Relaxed structures from a DFT study of interstitial Ag at the 90° Shockley partial in Si (Fd-3m)

They can include metastable forms and reference structures, such as a clean host or a free molecule. Learned potentials proposed many of the starting structures, and made any amorphous part.

The defect in the dipole's cell (AgSi576, charge +1), relaxed in r2SCAN:
577
Lattice="18.8433 -18.9121 -0.0004 21.0148 18.9121 -0.0003 0 0 15.3992" pbc="T T T"
Si 23.085 -12.991 0.046
Si 18.677 -12.199 0.044
Si 25.257 -12.159 0.036
Si 11.932 -9.838 0.037
Si 18.638 -9.84 -0.001
Si 14.173 -9.042 0.003
Si 30.71 5.85 0.039
Si 26.253 9.063 0.005
Si 21.785 9.853 0.001
Si 28.492 9.863 0.037
Si 15.172 12.167 0.037
Si 21.755 12.213 0.044
Si 17.347 12.995 0.049
Si 21.012 -16.15 0.108
Si 16.576 -15.342 0.102
Si 16.463 -12.983 0.054
Si 7.474 -6.65 0.056
Si 9.705 -5.784 0.05
Si 9.695 -3.368 0.07
Si 31.778 -2.911 0.113
Si 5.068 -2.746 0.113
Si 35.385 2.763 0.129
Si 8.648 2.898 0.129
Si 30.783 3.444 0.092
Si 4.344 3.569 0.105
Si 32.96 6.674 0.057
Si 23.97 13.001 0.053
Si 17.253 15.346 0.112
Si 23.872 15.36 0.098
Si 19.426 16.161 0.109
Si 37.967 -0.392 0.206
Si 2.485 0.405 0.201
Si 4.742 -0.391 0.266
Si 35.717 0.41 0.287
Si 9.09 0.62 0.534
Si 31.361 -0.646 0.567
Si 11.359 0.629 1.423
Si 29.024 -0.649 1.465
Si 15.74 -0.395 1.688
Si 24.638 0.411 1.72
Si 26.364 -5.934 1.843
Si 26.415 -3.597 1.809
Si 13.147 -3.471 1.824
Si 19.892 -3.542 1.826
Si 28.635 -2.931 1.806
Si 15.447 -2.74 1.817
Si 22.127 -2.738 1.818
Si 22.385 -0.387 1.761
Si 18.001 0.396 1.751
Si 18.281 2.745 1.813
Si 24.952 2.758 1.829
Si 11.776 2.91 1.783
Si 13.99 3.596 1.8
Si 20.516 3.553 1.827
Si 14.053 5.934 1.84
Si 15.297 -9.832 1.933
Si 21.946 -9.845 1.918
Si 28.52 -9.799 1.863
Si 17.528 -9.051 1.919
Si 24.142 -9.041 1.907
Si 30.74 -6.792 1.863
Si 17.557 -6.689 1.876
Si 24.158 -6.699 1.865
Si 13.085 -5.851 1.881
Si 19.79 -5.901 1.866
Si 27.245 3.512 1.893
Si 20.628 5.911 1.867
Si 27.33 5.887 1.894
Si 16.258 6.703 1.864
Si 22.859 6.705 1.879
Si 9.687 6.797 1.858
Si 16.282 9.047 1.906
Si 22.897 9.067 1.921
Si 11.905 9.804 1.864
Si 18.478 9.852 1.92
Si 25.128 9.852 1.935
Si 17.707 -16.14 2.036
Si 19.902 -15.346 2.026
Si 13.098 -13.006 1.991
Si 19.79 -12.991 1.975
Si 15.325 -12.202 1.973
Si 21.987 -12.198 1.965
Si 10.816 -9.019 1.964
Si 10.827 -6.615 1.964
Si 32.917 -5.982 1.965
Si 6.318 -5.883 1.987
Si 32.861 -3.649 2.038
Si 6.245 -3.511 2.025
Si 34.991 -2.76 2.04
Si 8.466 -2.647 2.032
Si 31.987 2.678 2.05
Si 5.441 2.769 2.04
Si 34.206 3.536 2.037
Si 7.569 3.661 2.041
Si 7.508 5.992 1.968
Si 29.592 6.641 1.972
Si 29.61 9.046 1.964
Si 18.445 12.206 1.968
Si 25.107 12.222 1.972
Si 20.641 13.003 1.975
Si 20.539 15.359 2.026
Si 22.735 16.153 2.032
Si 1.42 -0.399 2.122
Si 39.031 0.413 2.124
Si 34.626 -0.413 2.219
Si 5.807 0.423 2.214
Si 8.087 -0.31 2.394
Si 32.348 0.335 2.406
Si 12.373 -0.303 3.418
Si 28.034 0.312 3.447
Si 25.741 -0.401 3.6
Si 14.666 0.406 3.588
Si 16.547 -3.538 3.749
Si 23.195 -3.532 3.745
Si 18.807 -2.751 3.747
Si 25.416 -2.744 3.725
Si 12.024 -2.644 3.741
Si 19.07 -0.399 3.685
Si 21.32 0.411 3.692
Si 14.996 2.749 3.717
Si 17.218 3.54 3.742
Si 10.774 3.758 3.733
Si 18.639 -9.839 3.849
Si 25.226 -9.826 3.836
Si 27.422 -9.053 3.791
Si 20.854 -9.048 3.838
Si 14.197 -6.664 3.81
Si 20.882 -6.69 3.796
Si 27.423 -6.733 3.773
Si 29.644 -6.063 3.778
Si 16.451 -5.9 3.796
Si 23.096 -5.889 3.786
Si 29.652 -3.76 3.751
Si 28.405 2.652 3.765
Si 21.597 2.762 3.751
Si 23.856 3.555 3.761
Si 17.323 5.896 3.783
Si 23.965 5.917 3.8
Si 10.78 6.062 3.771
Si 12.999 6.738 3.77
Si 19.537 6.7 3.797
Si 26.217 6.69 3.823
Si 13.003 9.058 3.791
Si 19.571 9.058 3.839
Si 15.198 9.835 3.834
Si 16.46 -12.985 3.904
Si 23.085 -12.991 3.896
Si 18.675 -12.199 3.893
Si 25.257 -12.159 3.887
Si 11.931 -9.843 3.888
Si 14.17 -9.044 3.853
Si 7.475 -6.649 3.906
Si 9.706 -5.783 3.901
Si 9.696 -3.368 3.92
Si 30.734 3.389 3.928
Si 30.722 5.804 3.903
Si 32.953 6.671 3.909
Si 26.252 9.068 3.858
Si 21.785 9.853 3.851
Si 28.493 9.865 3.889
Si 15.17 12.169 3.885
Si 21.755 12.213 3.894
Si 17.343 13.001 3.896
Si 23.97 13.001 3.903
Si 23.873 15.36 3.949
Si 21.013 -16.15 3.959
Si 16.568 -15.344 3.952
Si 31.775 -2.884 3.973
Si 5.069 -2.746 3.963
Si 37.952 -0.393 4.049
Si 35.374 2.761 3.972
Si 8.648 2.898 3.978
Si 4.345 3.569 3.955
Si 17.246 15.354 3.956
Si 19.422 16.162 3.957
Si 4.743 -0.39 4.116
Si 2.488 0.405 4.052
Si 35.695 0.404 4.118
Si 31.333 -0.606 4.388
Si 9.091 0.62 4.384
Si 29.065 -0.62 5.289
Si 11.359 0.629 5.272
Si 15.738 -0.395 5.539
Si 24.668 0.408 5.546
Si 28.646 -2.902 5.644
Si 22.406 -0.386 5.604
Si 17.998 0.397 5.603
Si 11.776 2.91 5.632
Si 13.989 3.596 5.649
Si 28.521 -9.799 5.713
Si 30.74 -6.794 5.713
Si 17.559 -6.689 5.725
Si 24.163 -6.694 5.715
Si 13.085 -5.851 5.731
Si 19.791 -5.899 5.716
Si 26.369 -5.926 5.693
Si 26.43 -3.588 5.656
Si 13.147 -3.471 5.674
Si 19.896 -3.54 5.675
Si 15.446 -2.74 5.668
Si 22.132 -2.735 5.666
Si 18.28 2.745 5.664
Si 24.97 2.752 5.672
Si 27.272 3.487 5.689
Si 20.515 3.553 5.68
Si 14.053 5.934 5.69
Si 20.628 5.911 5.718
Si 27.338 5.869 5.736
Si 16.258 6.703 5.712
Si 22.86 6.705 5.73
Si 9.687 6.797 5.708
Si 11.905 9.803 5.715
Si 13.096 -13.012 5.838
Si 19.79 -12.991 5.824
Si 15.323 -12.205 5.822
Si 21.987 -12.197 5.814
Si 15.296 -9.834 5.782
Si 21.948 -9.843 5.768
Si 17.528 -9.052 5.769
Si 10.815 -9.02 5.813
Si 24.144 -9.038 5.756
Si 10.827 -6.616 5.813
Si 32.917 -5.983 5.814
Si 6.318 -5.882 5.836
Si 7.509 5.992 5.818
Si 29.596 6.636 5.814
Si 16.282 9.047 5.753
Si 29.61 9.041 5.813
Si 22.897 9.067 5.771
Si 18.477 9.855 5.768
Si 25.127 9.854 5.787
Si 18.443 12.208 5.814
Si 25.107 12.224 5.823
Si 20.64 13.005 5.824
Si 17.704 -16.14 5.883
Si 19.899 -15.346 5.875
Si 32.859 -3.651 5.883
Si 6.246 -3.51 5.874
Si 34.989 -2.759 5.889
Si 8.467 -2.646 5.882
Si 31.966 2.662 5.884
Si 5.442 2.769 5.89
Si 34.187 3.528 5.878
Si 7.57 3.661 5.891
Si 20.537 15.36 5.873
Si 22.733 16.154 5.88
Si 1.415 -0.399 5.968
Si 39.022 0.412 5.967
Si 34.625 -0.412 6.064
Si 5.81 0.423 6.064
Si 8.089 -0.309 6.244
Si 32.345 0.324 6.241
Si 12.37 -0.303 7.268
Si 28.044 0.318 7.274
Si 25.75 -0.395 7.442
Si 14.662 0.407 7.438
Si 19.077 -0.398 7.532
Si 21.332 0.411 7.534
Si 27.423 -9.051 7.64
Si 20.884 -6.689 7.645
Si 27.425 -6.731 7.621
Si 29.644 -6.056 7.624
Si 16.452 -5.9 7.645
Si 23.098 -5.886 7.634
Si 29.651 -3.752 7.591
Si 16.549 -3.537 7.598
Si 23.2 -3.529 7.593
Si 18.81 -2.749 7.596
Si 25.422 -2.738 7.57
Si 12.023 -2.644 7.59
Si 14.994 2.75 7.566
Si 28.4 2.658 7.601
Si 21.606 2.761 7.598
Si 17.214 3.542 7.591
Si 23.868 3.552 7.602
Si 10.774 3.757 7.584
Si 17.322 5.898 7.633
Si 23.969 5.914 7.648
Si 10.78 6.062 7.622
Si 12.999 6.738 7.62
Si 19.535 6.702 7.645
Si 13.003 9.057 7.641
Si 23.086 -12.99 7.745
Si 18.676 -12.198 7.743
Si 25.258 -12.158 7.736
Si 11.932 -9.844 7.736
Si 18.64 -9.839 7.699
Si 25.226 -9.825 7.686
Si 14.171 -9.044 7.702
Si 20.855 -9.047 7.687
Si 14.198 -6.664 7.66
Si 9.705 -5.784 7.75
Si 30.721 5.803 7.748
Si 26.223 6.68 7.664
Si 19.57 9.06 7.687
Si 26.255 9.062 7.705
Si 15.2 9.831 7.683
Si 21.784 9.854 7.7
Si 28.493 9.865 7.735
Si 15.173 12.163 7.731
Si 21.755 12.214 7.742
Si 17.344 13 7.745
Si 21.015 -16.15 7.806
Si 16.563 -15.345 7.797
Si 16.461 -12.985 7.752
Si 7.475 -6.65 7.755
Si 9.695 -3.368 7.77
Si 31.777 -2.889 7.819
Si 5.069 -2.746 7.812
Si 35.367 2.76 7.813
Si 8.649 2.898 7.829
Si 30.73 3.387 7.767
Si 4.346 3.57 7.804
Si 32.952 6.67 7.755
Si 23.969 13.002 7.753
Si 17.247 15.353 7.802
Si 23.873 15.361 7.797
Si 19.422 16.162 7.806
Si 37.953 -0.393 7.897
Si 2.488 0.405 7.897
Si 4.743 -0.39 7.964
Si 35.696 0.404 7.961
Si 31.335 -0.61 8.221
Si 9.091 0.62 8.235
Si 29.065 -0.618 9.12
Si 11.359 0.629 9.124
Si 15.738 -0.394 9.386
Si 17.997 0.397 9.447
Si 24.671 0.409 9.388
Si 26.37 -5.925 9.541
Si 26.432 -3.587 9.501
Si 13.146 -3.471 9.523
Si 19.898 -3.54 9.524
Si 28.646 -2.899 9.487
Si 15.446 -2.74 9.516
Si 22.134 -2.734 9.513
Si 22.409 -0.385 9.451
Si 18.279 2.746 9.51
Si 24.971 2.753 9.521
Si 11.776 2.91 9.483
Si 27.275 3.488 9.532
Si 13.99 3.596 9.5
Si 20.513 3.554 9.522
Si 14.053 5.934 9.541
Si 15.297 -9.833 9.631
Si 21.949 -9.842 9.617
Si 28.521 -9.799 9.563
Si 17.529 -9.051 9.618
Si 24.144 -9.037 9.605
Si 30.739 -6.79 9.559
Si 17.559 -6.689 9.575
Si 24.164 -6.693 9.563
Si 13.085 -5.851 9.579
Si 19.792 -5.898 9.565
Si 20.627 5.912 9.565
Si 27.338 5.869 9.584
Si 16.258 6.704 9.563
Si 22.859 6.705 9.575
Si 9.687 6.797 9.558
Si 16.282 9.047 9.605
Si 22.896 9.068 9.619
Si 11.904 9.806 9.564
Si 18.478 9.853 9.617
Si 25.128 9.852 9.632
Si 17.708 -16.139 9.726
Si 19.903 -15.345 9.722
Si 13.098 -13.01 9.684
Si 19.791 -12.99 9.673
Si 15.324 -12.204 9.67
Si 21.988 -12.196 9.664
Si 10.815 -9.019 9.661
Si 10.827 -6.615 9.662
Si 32.92 -5.993 9.66
Si 6.318 -5.882 9.685
Si 32.866 -3.665 9.72
Si 6.245 -3.51 9.724
Si 34.991 -2.763 9.737
Si 8.466 -2.646 9.732
Si 31.968 2.663 9.72
Si 5.441 2.769 9.74
Si 34.189 3.53 9.722
Si 7.569 3.661 9.741
Si 7.509 5.992 9.667
Si 29.594 6.641 9.656
Si 29.61 9.044 9.66
Si 18.445 12.206 9.662
Si 25.106 12.223 9.671
Si 20.641 13.003 9.673
Si 20.539 15.358 9.721
Si 22.735 16.154 9.729
Si 1.421 -0.398 9.815
Si 39.031 0.414 9.81
Si 34.629 -0.416 9.907
Si 5.807 0.423 9.914
Si 8.087 -0.31 10.094
Si 32.351 0.323 10.068
Si 12.373 -0.303 11.118
Si 28.044 0.324 11.106
Si 25.748 -0.397 11.285
Si 14.666 0.406 11.288
Si 29.648 -3.752 11.437
Si 16.548 -3.537 11.447
Si 23.199 -3.53 11.441
Si 18.808 -2.75 11.443
Si 25.422 -2.74 11.416
Si 12.024 -2.644 11.44
Si 19.069 -0.399 11.377
Si 21.32 0.412 11.374
Si 14.996 2.749 11.416
Si 21.595 2.762 11.442
Si 17.218 3.541 11.441
Si 23.852 3.555 11.44
Si 10.774 3.758 11.434
Si 18.641 -9.837 11.548
Si 25.226 -9.825 11.535
Si 27.423 -9.052 11.49
Si 20.856 -9.046 11.536
Si 14.198 -6.662 11.509
Si 20.884 -6.688 11.494
Si 27.424 -6.732 11.47
Si 29.643 -6.057 11.473
Si 16.452 -5.899 11.494
Si 23.099 -5.886 11.483
Si 28.408 2.663 11.451
Si 17.323 5.897 11.483
Si 23.964 5.917 11.495
Si 10.78 6.063 11.471
Si 12.999 6.739 11.47
Si 19.537 6.701 11.495
Si 26.218 6.684 11.508
Si 13.003 9.059 11.49
Si 19.571 9.059 11.538
Si 15.199 9.833 11.535
Si 21.785 9.853 11.549
Si 16.577 -15.341 11.643
Si 16.464 -12.982 11.6
Si 23.085 -12.991 11.595
Si 18.678 -12.197 11.592
Si 25.257 -12.158 11.586
Si 11.933 -9.84 11.585
Si 14.172 -9.042 11.551
Si 7.474 -6.649 11.604
Si 9.705 -5.784 11.599
Si 9.695 -3.368 11.62
Si 35.386 2.762 11.65
Si 30.747 3.409 11.602
Si 30.723 5.818 11.59
Si 32.957 6.674 11.602
Si 26.253 9.064 11.553
Si 28.491 9.866 11.583
Si 15.173 12.166 11.583
Si 21.755 12.213 11.593
Si 17.347 12.995 11.594
Si 23.97 13.001 11.602
Si 17.254 15.346 11.646
Si 23.872 15.36 11.647
Si 21.012 -16.15 11.656
Si 31.785 -2.914 11.655
Si 5.068 -2.746 11.662
Si 37.97 -0.394 11.74
Si 2.485 0.405 11.749
Si 8.648 2.898 11.679
Si 4.344 3.569 11.654
Si 19.428 16.16 11.654
Si 4.741 -0.39 11.815
Si 35.721 0.408 11.791
Si 31.362 -0.636 12.04
Si 9.09 0.62 12.084
Si 29.041 -0.649 12.944
Si 11.359 0.629 12.973
Si 15.74 -0.395 13.237
Si 24.639 0.415 13.213
Si 22.386 -0.386 13.292
Si 18.001 0.397 13.299
Si 11.776 2.91 13.332
Si 13.99 3.596 13.349
Si 28.521 -9.798 13.412
Si 30.741 -6.789 13.409
Si 17.558 -6.687 13.424
Si 24.162 -6.694 13.413
Si 13.085 -5.851 13.43
Si 19.791 -5.899 13.414
Si 26.369 -5.927 13.391
Si 26.425 -3.587 13.35
Si 13.147 -3.471 13.373
Si 19.893 -3.541 13.372
Si 28.649 -2.921 13.352
Si 15.447 -2.74 13.366
Si 22.127 -2.737 13.359
Si 18.281 2.745 13.362
Si 24.943 2.757 13.36
Si 27.236 3.493 13.359
Si 20.516 3.553 13.375
Si 14.053 5.934 13.39
Si 20.628 5.912 13.416
Si 27.327 5.873 13.43
Si 16.258 6.703 13.413
Si 22.86 6.705 13.426
Si 9.687 6.798 13.408
Si 11.906 9.807 13.413
Si 13.106 -12.995 13.534
Si 19.79 -12.991 13.524
Si 15.333 -12.196 13.521
Si 21.987 -12.197 13.514
Si 15.3 -9.828 13.481
Si 21.948 -9.843 13.467
Si 10.815 -9.02 13.511
Si 17.531 -9.049 13.468
Si 24.144 -9.038 13.455
Si 10.827 -6.615 13.512
Si 32.922 -5.986 13.515
Si 6.318 -5.883 13.536
Si 32.041 2.721 13.533
Si 7.509 5.993 13.517
Si 29.585 6.643 13.496
Si 16.282 9.047 13.456
Si 29.607 9.047 13.509
Si 22.897 9.067 13.47
Si 18.478 9.853 13.468
Si 25.128 9.852 13.483
Si 18.445 12.207 13.515
Si 25.106 12.222 13.522
Si 20.641 13.003 13.524
Si 17.705 -16.14 13.58
Si 19.9 -15.346 13.574
Si 32.867 -3.653 13.575
Si 6.245 -3.511 13.574
Si 35.008 -2.782 13.588
Si 8.466 -2.647 13.581
Si 5.441 2.77 13.59
Si 34.258 3.551 13.576
Si 7.569 3.661 13.591
Si 20.539 15.359 13.574
Si 22.735 16.154 13.58
Si 1.417 -0.398 13.668
Si 39.025 0.412 13.667
Si 34.731 -0.432 13.762
Si 32.474 0.294 13.849
Si 5.807 0.423 13.764
Si 8.087 -0.31 13.944
Ag 30.148 1.134 14.503
Si 12.372 -0.303 14.967
Si 25.608 -0.433 15.142
Si 27.861 0.277 15.076
Si 14.665 0.406 15.137
Si 19.074 -0.399 15.231
Si 21.328 0.411 15.232
Si 27.422 -9.053 15.34
Si 20.876 -6.695 15.344
Si 27.422 -6.733 15.321
Si 29.644 -6.065 15.324
Si 16.452 -5.9 15.345
Si 23.089 -5.899 15.334
Si 29.646 -3.76 15.303
Si 16.548 -3.537 15.298
Si 23.175 -3.547 15.292
Si 25.395 -2.776 15.271
Si 18.809 -2.75 15.295
Si 12.024 -2.645 15.29
Si 14.996 2.749 15.266
Si 28.263 2.691 15.326
Si 21.6 2.762 15.298
Si 17.217 3.54 15.291
Si 23.86 3.555 15.302
Si 10.774 3.758 15.283
Si 17.323 5.896 15.333
Si 23.965 5.917 15.348
Si 10.78 6.062 15.321
Si 12.999 6.738 15.319
Si 19.537 6.701 15.346
Si 13.003 9.058 15.34
Si 25.225 -9.825 15.385
Si 20.852 -9.051 15.387
Si 14.198 -6.662 15.359
Si 26.219 6.682 15.364
Si 19.571 9.059 15.388
Si 15.199 9.833 15.385
